At the r²SCAN+rVV10 level, a shorted capacitor of wurtzite Al0.67Sc0.33N (0001) between Mo(110) electrodes (8 cation planes thick, ordered alloy with zigzag chains of the rarer cation, bcc Mo strained to fit the film, single domain, with Si in place of all the outermost cations at its top interface, at the top electrode) (remark: this method missed its lab check; an interface reacted; includes any change in the interface's bonding) shows an n-type Schottky barrier for P away from the electrode relative to P toward it of -1.22 eV and an eff. screening length of -0.048 Å.